First-principles data

3C-gallium(III) phosphide, Sn dopant on a Ga site (Sn$_{Ga}$), charge +1, no free-carrier scattering, 1e20 defects/cm³
functional: HSE06 (partly with r²SCAN force constants) + T-matrix and Boltzmann transport
remark: the same calculation in r2SCAN missed its lab check on dopants that give free carriers; the defect's scattering is probably a little low
phonon heat conductivity at a temperature of 200 K: 91.1 W m⁻¹ K⁻¹
phonon heat conductivity at a temperature of 400 K: 48.0 W m⁻¹ K⁻¹
phonon heat conductivity at a temperature of 600 K: 33.0 W m⁻¹ K⁻¹

c-boron nitride, Na interstitial defect (Na$_{i}$), charge +1, no free-carrier scattering, 1e20 defects/cm³
functional: r²SCAN + T-matrix and Boltzmann transport
remark: this method missed its lab check on dopants that give free carriers; the defect's scattering is probably a little low
phonon heat conductivity at a temperature of 200 K: 579 W m⁻¹ K⁻¹
phonon heat conductivity at a temperature of 400 K: 247 W m⁻¹ K⁻¹
phonon heat conductivity at a temperature of 600 K: 203 W m⁻¹ K⁻¹

B3 aluminium phosphide, Mg dopant on an Al site (Mg$_{Al}$), charge -1, no free-carrier scattering, 1e20 defects/cm³
functional: PBEsol (partly with r²SCAN force constants) + T-matrix and Boltzmann transport
remark: the same calculation in r2SCAN missed its lab check on dopants that give free carriers; the defect's scattering is probably a little low
phonon heat conductivity at a temperature of 200 K: 96.9 W m⁻¹ K⁻¹
phonon heat conductivity at a temperature of 400 K: 45.3 W m⁻¹ K⁻¹
phonon heat conductivity at a temperature of 600 K: 29.4 W m⁻¹ K⁻¹

zinc-blende GaAs (space group F-43m), Be on Ga's site, charge -1, no free-carrier scattering, 1e20 defects/cm³
functional: r²SCAN + T-matrix and Boltzmann transport
remark: this method missed its lab check on dopants that give free carriers; the defect's scattering is probably a little low
phonon heat conductivity at a temperature of 200 K: 49.0 W m⁻¹ K⁻¹
phonon heat conductivity at a temperature of 400 K: 24.9 W m⁻¹ K⁻¹
phonon heat conductivity at a temperature of 600 K: 16.5 W m⁻¹ K⁻¹

3C-SiC (space group F-43m), Co on Si's site, charge +1, no free-carrier scattering, 1e20 defects/cm³
functional: r²SCAN + T-matrix and Boltzmann transport
remark: this method missed its lab check on dopants that give free carriers; the defect's scattering is probably a little low; may not be converged in the phonon mesh
phonon heat conductivity at a temperature of 200 K: 428 W m⁻¹ K⁻¹
phonon heat conductivity at a temperature of 400 K: 208 W m⁻¹ K⁻¹
phonon heat conductivity at a temperature of 600 K: 142 W m⁻¹ K⁻¹

zinc-blende aluminium arsenide (space group F$\bar{4}$3m, No. 216), B dopant on an As site (B$_{As}$), charge -2, no free-carrier scattering, 1e20 defects/cm³
functional: r²SCAN + T-matrix and Boltzmann transport
remark: this method missed its lab check on dopants that give free carriers; the defect's scattering is probably a little low
phonon heat conductivity at a temperature of 200 K: 71.8 W m⁻¹ K⁻¹
phonon heat conductivity at a temperature of 400 K: 39.9 W m⁻¹ K⁻¹
phonon heat conductivity at a temperature of 600 K: 27.6 W m⁻¹ K⁻¹

cubic diamond (carbon), H interstitial defect (H$_{i}$), neutral, 1 unpaired electron, 1e20 defects/cm³
functional: r²SCAN + T-matrix and Boltzmann transport
remark: this method missed its lab check; leaves out scattering by the defect's spin or reorientation
phonon heat conductivity at a temperature of 200 K: 2640 W m⁻¹ K⁻¹
phonon heat conductivity at a temperature of 400 K: 872 W m⁻¹ K⁻¹
phonon heat conductivity at a temperature of 600 K: 625 W m⁻¹ K⁻¹

beta-gallia (space group C2/m, No. 12), C dopant on a Ga site (C$_{Ga}$), tetrahedral Ga site, charge +1, C relaxed off the site, no free-carrier scattering, 1e20 defects/cm³, averaged over directions
functional: r²SCAN + T-matrix and Boltzmann transport
remark: this method missed its lab check on dopants that give free carriers; the defect's scattering is probably a little low
phonon heat conductivity at a temperature of 200 K: 23.0 W m⁻¹ K⁻¹
phonon heat conductivity at a temperature of 400 K: 11.5 W m⁻¹ K⁻¹
phonon heat conductivity at a temperature of 600 K: 7.77 W m⁻¹ K⁻¹

diamond-cubic Ge (space group Fd-3m), As on Ge's site, charge +1, no free-carrier scattering, 1e20 defects/cm³
functional: HSE06 (partly with r²SCAN force constants) + T-matrix and Boltzmann transport
remark: the same calculation in r2SCAN missed its lab check on dopants that give free carriers
phonon heat conductivity at a temperature of 200 K: 99.2 W m⁻¹ K⁻¹
phonon heat conductivity at a temperature of 400 K: 46.9 W m⁻¹ K⁻¹
phonon heat conductivity at a temperature of 600 K: 30.2 W m⁻¹ K⁻¹

c-indium sesquioxide, Nb dopant on an In site (Nb$_{In}$), C2-symmetric In site, charge +2, no free-carrier scattering, 1e20 defects/cm³
functional: PBEsol (partly with r²SCAN force constants) + T-matrix and Boltzmann transport
remark: the same calculation in r2SCAN missed its lab check on dopants that give free carriers; the defect's scattering is probably a little low
phonon heat conductivity at a temperature of 200 K: 19.1 W m⁻¹ K⁻¹
phonon heat conductivity at a temperature of 400 K: 8.63 W m⁻¹ K⁻¹
phonon heat conductivity at a temperature of 600 K: 5.83 W m⁻¹ K⁻¹

AlSb (space group F-43m), vacancy on Sb's site, charge +3, no free-carrier scattering, 1e20 defects/cm³
functional: r²SCAN + T-matrix and Boltzmann transport
remark: this method missed its lab check on dopants that give free carriers; the defect's scattering is probably a little low; a lower structure may have been missed; this charge state may not be the stable one
phonon heat conductivity at a temperature of 200 K: 16.3 W m⁻¹ K⁻¹
phonon heat conductivity at a temperature of 400 K: 11.0 W m⁻¹ K⁻¹
phonon heat conductivity at a temperature of 600 K: 8.67 W m⁻¹ K⁻¹

sapphire (aluminium oxide), N dopant on an O site (N$_{O}$), charge -1, no free-carrier scattering, 1e20 defects/cm³, averaged over directions
functional: HSE06 (partly with r²SCAN force constants) + T-matrix and Boltzmann transport
remark: the same calculation in r2SCAN missed its lab check on dopants that give free carriers; the defect's scattering is probably a little low
phonon heat conductivity at a temperature of 200 K: 68.8 W m⁻¹ K⁻¹
phonon heat conductivity at a temperature of 400 K: 25.0 W m⁻¹ K⁻¹
phonon heat conductivity at a temperature of 600 K: 15.9 W m⁻¹ K⁻¹

beta-trisilicon tetranitride (space group P6$_{3}$/m, No. 176), As dopant on a N site (As$_{N}$), 6h N site, charge +2, As relaxed off the site, like an interstitial beside a vacancy, no free-carrier scattering, 1e20 defects/cm³, averaged over directions
functional: HSE06 (partly with r²SCAN force constants) + T-matrix and Boltzmann transport
remark: the same calculation in r2SCAN missed its lab check on dopants that give free carriers; the defect's scattering is probably a little low; this method makes the pure crystal's conductivity far too high
phonon heat conductivity at a temperature of 200 K: 81.2 W m⁻¹ K⁻¹
phonon heat conductivity at a temperature of 400 K: 49.5 W m⁻¹ K⁻¹
phonon heat conductivity at a temperature of 600 K: 37.7 W m⁻¹ K⁻¹

wurtzite AlN (space group P63mc), Co on Al's site, charge -1, 3 unpaired electrons, no free-carrier scattering, 1e20 defects/cm³, averaged over directions
functional: PBEsol (partly with r²SCAN force constants) + T-matrix and Boltzmann transport
remark: the same calculation in r2SCAN missed its lab check on dopants that give free carriers; the defect's scattering is probably a little low; leaves out scattering by the defect's spin or reorientation
phonon heat conductivity at a temperature of 200 K: 225 W m⁻¹ K⁻¹
phonon heat conductivity at a temperature of 400 K: 115 W m⁻¹ K⁻¹
phonon heat conductivity at a temperature of 600 K: 80.2 W m⁻¹ K⁻¹

ZB indium(III) phosphide, Ta dopant on an In site (Ta$_{In}$), charge +2, no free-carrier scattering, 1e20 defects/cm³
functional: PBEsol (partly with r²SCAN force constants) + T-matrix and Boltzmann transport
remark: the same calculation in r2SCAN missed its lab check on dopants that give free carriers; the defect's scattering is probably a little low; from a small supercell, whose images affect the defect strongly
phonon heat conductivity at a temperature of 200 K: 27.1 W m⁻¹ K⁻¹
phonon heat conductivity at a temperature of 400 K: 15.6 W m⁻¹ K⁻¹
phonon heat conductivity at a temperature of 600 K: 10.9 W m⁻¹ K⁻¹

IGZO (space group R3m, No. 160), Nb dopant on a Zn site (Nb$_{Zn}$), ordered model, charge +3, no free-carrier scattering, 1e20 defects/cm³, averaged over directions
functional: r²SCAN + T-matrix and Boltzmann transport
remark: this method missed its lab check on dopants that give free carriers; the defect's scattering is probably a little low; the real, disordered material conducts heat much less well
phonon heat conductivity at a temperature of 200 K: 27.1 W m⁻¹ K⁻¹
phonon heat conductivity at a temperature of 400 K: 13.2 W m⁻¹ K⁻¹
phonon heat conductivity at a temperature of 600 K: 8.95 W m⁻¹ K⁻¹

magnesia (space group Fm$\bar{3}$m, No. 225), P dopant on an O site (P$_{O}$), charge -1, no free-carrier scattering, 1e20 defects/cm³
functional: PBEsol (partly with r²SCAN force constants) + T-matrix and Boltzmann transport
remark: the same calculation in r2SCAN missed its lab check on dopants that give free carriers; the defect's scattering is probably a little low
phonon heat conductivity at a temperature of 200 K: 55.5 W m⁻¹ K⁻¹
phonon heat conductivity at a temperature of 400 K: 29.4 W m⁻¹ K⁻¹
phonon heat conductivity at a temperature of 600 K: 19.9 W m⁻¹ K⁻¹

zinc-blende ZnSe (space group F-43m), Be on Zn's site, neutral, 1e20 defects/cm³
functional: PBEsol (partly with r²SCAN force constants) + T-matrix and Boltzmann transport
remark: the same calculation in r2SCAN missed its lab check; a lower structure may have been missed; this charge state may not be the stable one
phonon heat conductivity at a temperature of 200 K: 24.3 W m⁻¹ K⁻¹
phonon heat conductivity at a temperature of 400 K: 11.6 W m⁻¹ K⁻¹
phonon heat conductivity at a temperature of 600 K: 7.24 W m⁻¹ K⁻¹

diamond cubic elemental silicon, Ni interstitial defect (Ni$_{i}$), neutral, 1e20 defects/cm³
functional: HSE06 (partly with r²SCAN force constants) + T-matrix and Boltzmann transport
remark: the same calculation in r2SCAN missed its lab check; rough, as an atom is too loosely held to be harmonic
phonon heat conductivity at a temperature of 200 K: 114 W m⁻¹ K⁻¹
phonon heat conductivity at a temperature of 400 K: 64.8 W m⁻¹ K⁻¹
phonon heat conductivity at a temperature of 600 K: 46.4 W m⁻¹ K⁻¹

wurtzite gallium(III) nitride, Li interstitial defect (Li$_{i}$), charge +1, no free-carrier scattering, 1e20 defects/cm³, averaged over directions
functional: PBEsol (partly with r²SCAN force constants) + T-matrix and Boltzmann transport
remark: the same calculation in r2SCAN missed its lab check on dopants that give free carriers; the defect's scattering is probably a little low
phonon heat conductivity at a temperature of 200 K: 249 W m⁻¹ K⁻¹
phonon heat conductivity at a temperature of 400 K: 111 W m⁻¹ K⁻¹
phonon heat conductivity at a temperature of 600 K: 73.9 W m⁻¹ K⁻¹

zinc-blende GeSi (space group F-43m), O on Ge's site, ordered model, neutral, O relaxed off the site, like an interstitial beside a vacancy, 1e20 defects/cm³
functional: PBEsol (partly with r²SCAN force constants) + T-matrix and Boltzmann transport
remark: the same calculation in r2SCAN missed its lab check; from a small supercell, whose images affect the defect strongly; the real, disordered material conducts heat much less well; sensitive to a small gap between the defect's levels
phonon heat conductivity at a temperature of 200 K: 43.1 W m⁻¹ K⁻¹
phonon heat conductivity at a temperature of 400 K: 25.7 W m⁻¹ K⁻¹
phonon heat conductivity at a temperature of 600 K: 19.5 W m⁻¹ K⁻¹

c-boron monophosphide, Ni interstitial defect (Ni$_{i}$), neutral, 1e20 defects/cm³
functional: r²SCAN + T-matrix and Boltzmann transport
remark: this method missed its lab check
phonon heat conductivity at a temperature of 200 K: 311 W m⁻¹ K⁻¹
phonon heat conductivity at a temperature of 400 K: 171 W m⁻¹ K⁻¹
phonon heat conductivity at a temperature of 600 K: 120 W m⁻¹ K⁻¹

cubic boron monoarsenide, O dopant on an As site (O$_{As}$), charge +1, O relaxed off the site, no free-carrier scattering, 1e20 defects/cm³
functional: r²SCAN + T-matrix and Boltzmann transport
remark: this method missed its lab check on dopants that give free carriers
phonon heat conductivity at a temperature of 200 K: 137 W m⁻¹ K⁻¹
phonon heat conductivity at a temperature of 400 K: 84.4 W m⁻¹ K⁻¹
phonon heat conductivity at a temperature of 600 K: 67.3 W m⁻¹ K⁻¹

zinc-blende gallium(III) antimonide (space group F$\bar{4}$3m, No. 216), H dopant on a Sb site (H$_{Sb}$), charge -2, H relaxed off the site, like an interstitial beside a vacancy, no free-carrier scattering, 1e20 defects/cm³
functional: HSE06 (partly with r²SCAN force constants) + T-matrix and Boltzmann transport
remark: the same calculation in r2SCAN missed its lab check on dopants that give free carriers; the defect's scattering is probably a little low; from a small supercell, whose images affect the defect strongly; rough, as an atom is too loosely held to be harmonic
phonon heat conductivity at a temperature of 200 K: 11.5 W m⁻¹ K⁻¹
phonon heat conductivity at a temperature of 400 K: 7.73 W m⁻¹ K⁻¹
phonon heat conductivity at a temperature of 600 K: 6.03 W m⁻¹ K⁻¹